DFT results

Calculations on Cu (Fm-3m) (in uniaxial strain normal to (111), lateral lattice held) with r²SCAN (remark: past the first instability in r2SCAN) yield a distance between the Cu-Cu neighbours that the load stretches most (at 15.8% tensile strain) of 2.798 Å, a distance between the Cu-Cu neighbours that the load stretches most (at 16.5% tensile strain) of 2.812 Å, a distance between the Cu-Cu neighbours that the load stretches most (at 18% tensile strain) of 2.838 Å, a distance between the Cu-Cu neighbours that the load stretches most (at 21% tensile strain) of 2.891 Å, a distance between the Cu-Cu neighbours that the load stretches most (at 24% tensile strain) of 2.945 Å and a distance between the Cu-Cu neighbours that the load stretches most (at 27% tensile strain) of 2.999 Å.
Calculations on polar orthorhombic HfO2 whose cation sites are 12.5% Al and 6.25% Si, with 3.12% of the O sites vacant to compensate (stress-free, one quasi-random Hf26Al4Si2O62 cell) with r²SCAN yield a mean static permittivity (at fixed strain) of 23.7, a static permittivity along the long axis a (at fixed strain) of 18.4, a static permittivity along b (at fixed strain) of 25.0 and a static permittivity along the polar axis c (at fixed strain) of 27.7.
Calculations on an O atom (bonded to 3 Si at 1.75 to 1.82 Å; 4.5 Å from the defect's centre; 5.1 Å into the amorphous SiO2 from the interface) at an O vacancy (charge +2; 3.3 Å into the amorphous SiO2 from the interface) in a stack of orthorhombic Hf0.5Zr0.5O2(100) on amorphous SiO2 with r2SCAN ΔSCF on HSE06 geometries (remark: atoms' shifts narrowly missed their lab check; one small model of the interface; the alloy is an ordered stand-in; includes this model's interface dipole) yield a core-level O 1s binding-energy shift (relative to the mean line inside the orthorhombic Hf0.5Zr0.5O2 without the defect) of 5.03 eV.
Calculations on Al(CH3)ClI_ads → Al(CH3)Cl_ads + I_ads on aluminum-terminated Al3Ta(110) with harmonic transition-state theory on rev-vdW-DF2 (remark: this method missed its lab check on barriers) yield a log10 of the forward rate constant in s⁻¹ (200 °C) of 8.9, a log10 of the forward rate constant in s⁻¹ (300 °C) of 9.5, a log10 of the forward rate constant in s⁻¹ (400 °C) of 10.0, a log10 of the backward rate constant in s⁻¹ (300 °C, per site at unit coverages) of 11.5 and a log10 of the reaction probability per collision from the gas (300 °C) of 0.0.